Computed values

compound  case  theory  remark  result
the transition state of the gas-phase protolysis Pt(acac)2 + (CH3)3CNH2 → Pt((CH3)3CNH)(acac) + Hacac  singlet path; Hacac: acetylacetone (enol), acac: acetylacetonate  ωB97X-D3(BJ)  -  r(H–O) for the bond being formed 0.99 Å; Mayer bond order of the developing hydrogen–oxygen bond 0.81
gas-phase reaction Mo(CO)5 + SiF(OH)(OSiH3)2 → MoH(OSiF(OSiH3)2)(CO)5  second reactant: a molecular model of a silanol beside a fluoride; surface modeled: silica  ωB97X-D3(BJ)  the path may end in a higher isomer of the product  r_H–O (broken bond, product geometry) 3.66 Å; H–O Mayer bond order in the product (broken bond) 0.00; Mo–H Mayer bond order in the product (new bond) 0.69
reactant complex of the gas-phase protolysis Cu(dmap)2 + N2H4 → Cu(NH2NH)(dmap) + Hdmap  doublet; Hdmap: 1-dimethylamino-2-propanol, dmap: 1-dimethylamino-2-propoxide  ωB97X-D3(BJ)  -  H-O bond distance (bond that forms during the reaction) 2.02 Å; bond order (Mayer) of the H–O bond formed on going from reactants to products 0.08
the reactant complex of the gas-phase silylation Cu(dmap)2 + SiHCl3 → Cu(SiCl3)(dmap) + Hdmap  doublet; Hdmap: 1-dimethylamino-2-propanol, dmap: 1-dimethylamino-2-propoxide  ωB97X-D3(BJ)  -  H-O bond distance (bond that forms during the reaction) 2.46 Å; bond order (Mayer) of the H–O bond formed on going from reactants to products 0.00